When CdCu₂SiSe₂Te₂ (space group #42) (-0.75% (100) biaxial strain) is calculated with r²SCAN50, the computed lowest direct bandgap is 3.541 eV.
When Sc2AlInSe6 (space group Cm) is calculated with HSE06+D3(BJ), the computed E_gap is 1.36 eV.
We ran HSE06+D3(BJ) on InGeS₃ (space group #12) (at 1 GPa) and found that its computed E_gap is 1.48 eV.
When WNbTa₆C₄N₄ (space group #42) (ε_[010] = +1%, uniaxial) is calculated with DFT-HSE06, the DOS near EF (about ±0.4 eV) is 0.348 states/eV per atom.
We ran DFT-r2SCAN on Pb₄GeSi₇ (space group #156) (fixed Sn₄GeSi₇ cell) and found that its DOS near EF (about ±0.4 eV) is 0.239 states/eV per atom.
We ran DFT-PBEsol on Ag₃Ca₃SbP₂ (space group #174) (remark: doubtful) and found that its mean high-frequency relative permittivity is 24.34 and its static refractive index n(0) averaged over directions is 4.934.
Experimentally, Ne (solid, Fm-3m) at ambient pressure has a band gap of 21.4 eV (between occupied and unoccupied single-particle bands). We ran HSE06+D3 on Ne (space group #229) (at 1.5 GPa) and found that its computed lowest direct bandgap is 15.02 eV.
When In₂AgAu₂Ni₃ (space group #38) is calculated with DFT-PBEsol, the E_f is -0.02 eV per atom.
We ran PET-OMat-S (machine-learned potential) on As4SSe5 (space group C2/m) and found that its Hill shear modulus is 17.73 GPa, its E_Hill is 43.20 GPa, its polycrystalline Poisson's ratio ν (Hill average) is 0.218, its polycrystalline longitudinal sound velocity is 3.187 km s⁻¹, its polycrystalline shear wave velocity is 1.913 km s⁻¹ and its Debye temperature (elastic) is 215.7 K.
We ran AM05 on Sc₄AsTeSeS (space group #10) and found that its computed E_gap is 0.00 eV.
We ran PBEsol0 on Al₃Ga₃Sb₂PAs₃ (space group #8) (ε_[100] = +1.5%, uniaxial) and found that its computed E_gap is 2.15 eV.
As measured, GaAs0.75Sb0.25 (alloy, F-43m) has a band gap of 1.08 eV (film, 300 K, photoemission). When Ga₄As₃Sb (space group #115) is calculated with PBEsol+D3(BJ) (remark: doubtful: the gap is so narrow that the bands may be crossed or inverted), the computed E_gap is 0.10 eV.
When CdNa₂SiSe₃Te (space group #8) (at 0.5 GPa) is calculated with DFT-PBEsol, the mean atomic volume is 26.6 A^3/atom.
When Al₃Mn₃SiGe₂ (space group #42) is calculated with PBEsol0, the computed E_gap is 2.74 eV.
We ran DFT-r2SCAN on Li3VSSe3 (space group R3m) and found that its Hill shear modulus is 5.31 GPa, its E_Hill is 13.72 GPa, its C11 is 17.08 GPa, its C12 is 5.49 GPa and its C13 is 9.52 GPa.
When SiCP₂ (space group #4) is calculated with DFT-PBEsol, the mean atomic volume is 13.9 A^3/atom.